DFT results

According to SevenNet-0 (machine-learned potential), a neutral F vacancy (site 1 of 3) in F7KTi2 in Cmmm (30-atom cell, from the pure elements) has a formation energy E_f of 4.93 eV. At the DFT-PBEsol level, a neutral In vacancy (next to 6 As) in In3PAs2 in P-3m1 (24-atom cell) shows an average outward movement of the atoms coordinating the defect site of -0.050 Å and a greatest distance moved by any host atom of 0.306 Å. At the DFT-PBEsol level, a substitutional Sn impurity at the Ge site in Ge3Hf3Ta2 in P63/mcm (1 in 12) shows a substitution energy E_sub of 1.17 eV. According to hybrid DFT (HSE06), a neutral Zn vacancy in PbHgZn2Te4 in Pmm2 (32-atom cell) has a calculated widest DOS gap near the Fermi level EF of 1.152 eV. At the hybrid DFT (HSE06) level, Ag2Ba3Mg in P4/mmm shows a N(E) within ~0.4 eV of EF of 0.805 states/eV per atom. At the hybrid DFT (HSE06) level, LiNbOS in C2/m (remark: doubtful: the cells may differ in a second way, such as a distortion that only some of them made, so their differences needn't come from the stated change) shows a calculated electronic band gap of 1.21 eV. According to hybrid DFT (HSE06), Na substituting for Cr in TiCr2 in Fd-3m (1 in 16) has a substitution energy E_sub of 5.05 eV. According to DFT (r2SCAN), lautite (AsCuS) in Pnma has a N(E) within ~0.4 eV of EF of 0.072 states/eV per atom. According to r²SCAN+SOC, a Mo5Nb4Ta(1 1 0) slab in P4/mmm (9.0 Å film) has a WF of 4.51 eV. According to HSE12s, the (11-20) surface of Al3BN2P2 in P3m1 (8.2 Å film) (remark: doubtful: this k-mesh is coarse for a metal) has an electron affinity (EA) of 3.40 eV. According to DFT (r2SCAN), CoFeSn2Zr2 in P4212 has a N(E) within ~0.4 eV of EF of 0.590 states/eV per atom, a spin polarization near EF of -18.70 % and a maximum spin magnetic moment on a single atom of 2.019 μB. According to DFT-PBEsol, a substitutional N impurity at the Se site in tetragonal CdCu2GeSe4 (1 in 16) has a calculated electronic gap between occupied and empty levels of 0.000 eV. At the DFT-PBEsol level, a neutral B vacancy in Ti2TaB6 in P-31m (27-atom cell, from the pure elements) shows a formation energy E_f of 1.96 eV. At the DFT-PBEsol level, a neutral Ti-on-Mo antisite (site 1 of 3) in Zr2TiMo3N6 in P312 (36-atom cell, from the pure elements) shows a formation energy E_f of -2.11 eV. At the MACE-MPA-0 (machine-learned potential) level, Hf3Nb3Sn2 in R-3 shows a second-order elastic constant C44 of 61.42 GPa, a highest Γ-point phonon frequency of the simulation cell of 178.8 cm⁻¹, a ν_VRH of 0.284, a polycrystalline P-wave velocity of 4.120 km/s, a transverse elastic wave velocity in the polycrystal of 2.263 km/s and an elastic Debye temperature θD of 276.2 K. According to DFT (r2SCAN), a (001)-cut slab of F8Ni2Pt (about 8 Å thick (on the ordered crystal's own axes), with Cl for the outermost F) has a magnetic moment of 0.36 Bohr magnetons per atom.